Within DFT (PBEsol), the (001) surface of LiO2 in Pa-3 (4.8 Å film) (remark: doubtful: the cells may be in different spin or electronic states, so their differences needn't come from the stated change) is found to have a surface energy σ of 0.02 J m-2.

TaW2Al in Immm was studied in PET-OMAD-S (machine-learned potential), where its volume per atom equals 15.9 Å^3/atom.

A Mn atom occupying a Cu lattice site (Mn_Cu) in chalcopyrite copper indium selenide in I-42d (1 of 8 replaced) was studied in DFT (PBEsol) (remark: doubtful: the moment doesn't fit the electron count, so bands are partly filled on this k-mesh), where its net μ_spin per cell equals 4.221 μ_B and its highest spin magnetic moment among all atomic sites equals 3.886 μ_B.

An As atom occupying a Se lattice site (As_Se) in Sn3SeTe2 in P-3m1 (1 of 4 replaced) was studied in rMS-RPBEl (remark: doubtful: it includes the strain energy of another functional's geometry), where its ΔE_sub equals 0.59 eV.

Within DFT (PBEsol), a (10-10) film of Hf2Mn3Fe (about 12 Å thick (on the ordered crystal's own axes)) is found to have an electronic density of states near the Fermi level (within about 0.2 eV) of 1.156 states/eV per atom, an electron spin polarization in an energy window around E_F of 8.30 % and a highest spin magnetic moment among all atomic sites of 3.050 μ_B.

Ag5Al2 in R-3m was studied in optB88-vdW, where its electronic density of states near the Fermi level (within about 0.2 eV) equals 0.278 states/eV per atom.

BiSb5Te9 in P3m1 was studied in SCAN0, where its calculated largest gap near E_F equals 1.010 eV and its calculated highest occupied to lowest unoccupied eigenvalue gap equals 1.010 eV.

FrCsKNbO4 in I-4 was studied in DFT (r2SCAN) (remark: doubtful: the cell and its end members may not have kept one structure), where its excess enthalpy over a mechanical mixture of I-42m FrK2NbO4 and I-42m FrCs2NbO4 equals -0.260 meV/atom.